Computed values

We ran PBEsol on an aluminum-on-gallium substitution in Ga2Ni3La2 (P21/m, no. 11) (1 of 8 replaced) and found that its substitution energy is 0.08 eV.
When a cobalt-on-silicon substitution (next to 3 Ge and 1 Sn) in Si2GeSn (R-3m, no. 166) (1 of 16 replaced) is calculated with MACE-MPA-0 (machine-learned potential), the substitution energy is 1.22 eV.
We ran SevenNet-0 (machine-learned potential) on an antimony-on-germanium substitution (site 3 of 3) in Co6LiGe6 (P-31m, no. 162) (1 of 18 replaced) and found that its substitution energy is 0.13 eV.
We ran r2SCAN on Os substituting for Ir in Nb2Ir2GaBi (Fdd2) (1 in 8) and found that its substitution energy is 1.63 eV.
When a cesium-on-potassium substitution in KBS2 (potassium metathioborate) (R-3c, no. 167) (1 of 6 replaced) is calculated with r2SCAN, the substitution energy is 0.03 eV.
We ran PBEsol on a vanadium-on-silicon substitution in beta-carborundum (1 of 27 replaced) and found that its substitution energy is 2.42 eV.
When a gallium-on-zinc substitution (site 1 of 2) in Zn4MgO5 (Immm, no. 71) (1 of 20 replaced) is calculated with r2SCAN+SOC, the substitution energy is 0.69 eV.
We ran PET-OMat-S (machine-learned potential) on Cu substituting for Au (next to 11 Au, 1 Pt and 1 Sr) in SrPtAu11 (P-1) (1 in 22) and found that its substitution energy is 0.15 eV.
When an iron-on-gallium substitution (next to 4 N) in AlGa5N4P2 (R3, no. 146) (1 of 10 replaced) is calculated with HSE06, the substitution energy is 0.83 eV.
We ran PET-OMat-S (machine-learned potential) on a lead-on-silver substitution (site 1 of 5) in CuAg12Au3 (P4/mmm, no. 123) (1 of 24 replaced) and found that its substitution energy is 0.36 eV.
When a sulfur-on-selenium substitution in Ti3NSe (Cmcm, no. 63) (1 of 6 replaced) is calculated with LDA (remark: doubtful: it includes the strain energy of another functional's geometry), the substitution energy is -1.03 eV.
We ran r2SCAN on an indium-on-silicon substitution in AlCo2Si2 (P-3m1, no. 164) (1 of 18 replaced) and found that its substitution energy is 1.85 eV.
When Ga substituting for In in In (I4/mmm) (1 in 32) is calculated with LDA (remark: doubtful: it includes the strain energy of another functional's geometry), the substitution energy is 0.18 eV.
When an arsenic-on-tellurium substitution (next to 3 Cd and 1 Mg) in Cd2Mg2STe3 (P1, no. 1) (1 of 12 replaced) is calculated with LDA (remark: doubtful: it includes the strain energy of another functional's geometry), the substitution energy is 1.50 eV.
When a chlorine-on-sulfur substitution (site 1 of 2) in ZnHgS2 (Pna21, no. 33) (1 of 16 replaced) is calculated with MACE-MPA-0 (machine-learned potential), the substitution energy is -0.50 eV.
When a tin-on-magnesium substitution in AlB2-type magnesium diboride (1 of 24 replaced) is calculated with vdW-DF-cx (remark: doubtful: it includes the strain energy of another functional's geometry), the substitution energy is 2.13 eV.
We ran r2SCAN on Pb substituting for Sn in D019 Ti3Sn (P63/mmc) (1 in 6) and found that its substitution energy is 0.83 eV.
When As substituting for Se (next to 6 Pb) in MgPb5SSe5 (P2/m) (1 in 10) is calculated with PET-OMAD-S (machine-learned potential), the substitution energy is 1.28 eV.
We ran HSE06 on a lutetium-on-tin substitution in SnTi2 (P63/mmc, no. 194) (1 of 12 replaced) and found that its substitution energy is 2.57 eV.
We ran MACE-MPA-0 (machine-learned potential) on S substituting for O (site 1 of 3) in Ba2CuSi2O7 (P-421m) (1 in 28) and found that its substitution energy is 4.18 eV.
When a magnesium-on-aluminum substitution (site 2 of 4) in kyanite (Al2SiO5) (P-1, no. 2) (1 of 8 replaced) is calculated with MACE-MPA-0 (machine-learned potential), the substitution energy is 2.51 eV.
When a gallium-on-molybdenum substitution (site 2 of 3) in VMo3Se3Te5 (P3m1, no. 156) (1 of 9 replaced) is calculated with rVV10, the substitution energy is 2.39 eV.
When Sn substituting for As in Cs3As (P63cm) (1 in 6) is calculated with MACE-MPA-0 (machine-learned potential), the substitution energy is 1.00 eV.
We ran HSE06 on a tin-on-aluminum substitution (site 6 of 6) in Al6PAsSb4 (P1, no. 1) (1 of 24 replaced) (remark: doubtful) and found that its substitution energy is 1.74 eV.
We ran LDA on an antimony-on-tellurium substitution in ZnCu2SiSe2Te2 (C2, no. 5) (1 of 12 replaced) (remark: doubtful: it includes the strain energy of another functional's geometry) and found that its substitution energy is 0.88 eV.
When Co substituting for Nb in Nb3Ir (Pm-3n) (1 in 24) is calculated with MACE-MPA-0 (machine-learned potential), the substitution energy is 1.00 eV.
When a tin-on-gallium substitution (site 5 of 7) in AlGa7Sb8 (Cm, no. 8) (1 of 21 replaced) is calculated with HSE06 (remark: doubtful: it includes the strain energy of another functional's geometry), the substitution energy is 1.30 eV.
When a strontium-on-titanium substitution in Au2Ti (I4/mmm, no. 139) (1 of 9 replaced) is calculated with PBEsol, the substitution energy is 1.25 eV.
When a scandium-on-tin substitution in TiSn2O4 (P42/mbc, no. 135) (1 of 8 replaced) is calculated with vdW-DF-C09 (remark: doubtful: it includes the strain energy of another functional's geometry), the substitution energy is -3.36 eV.
When In substituting for Si in β-ZrSi (Cmcm) (1 in 12) is calculated with mBEEF (remark: doubtful: it includes the strain energy of another functional's geometry), the substitution energy is 1.57 eV.
We ran r2SCAN on a ruthenium-on-iridium substitution in SnIr (P-3m1, no. 164) (1 of 18 replaced) and found that its substitution energy is 0.75 eV.
When a cadmium-on-tin substitution in Sr2SnO4 (distrontium stannate) (P42/ncm, no. 138) (1 of 4 replaced) is calculated with PBEsol (remark: doubtful), the substitution energy is 5.35 eV.